Simulation summary

compound & case & theory & remark & isotropic ²⁷Al HFCC [MHz] & ²⁷Al anisotropic hyperfine constant b (A∥ = a + 2b) [MHz] \\
\hline
wurtzite AlN & $\mathrm{Mo_{Al}}$ defect, charge +2, spin 1/2, about Cs symmetry, nucleus: Al with 4 N at 1.87 to 1.96 Å, 3.2 Å from the atom with the most spin, mean of 2 alike & HSE & the isotropic part lacks core polarization & 14.5 & 2.00 \\